Simulation summary

| formula | space group | system | method | remark | result |
|---|---|---|---|---|---|
| Sc₃NiCu₂ | Cmmm, No. 65 | -1.5% biaxial strain in the (001) plane | GGA-PBEsol | doubtful | strain-induced change in total energy 3.130 meV per atom |
| MgHfPd₂ | Fm3̄m, No. 225 | - | AM05 | without LO-TO splitting | highest-frequency Γ mode without LO–TO splitting 272 1/cm |